Computed values

* Al(Me-amd)(C2H5) on IrAl(110), mixed Al/Ir termination, Me-amd: N,N'-dimethylacetamidinate: rev-vdW-DF2 shortest Al–Ir bond length between adsorbate and surface 2.48 Å, nearest-neighbour distance from adsorbate Al to surface Al 2.71 Å, shortest N–Al bond length between adsorbate and surface 2.05 Å, shortest N–Ir bond length between adsorbate and surface 2.17 Å, d(Al–C) in the adsorbate 1.99 Å, longest C-C bond length in the adsorbate 1.53 Å
* AlMe2(OiPr) adsorbed on bare Ir(111), coverage 0.98 per nm², intact: rev-vdW-DF2 (remark: partly dissociated, with a bond stretched by over 18%) shortest bond from adsorbate Al to surface Ir 2.48 Å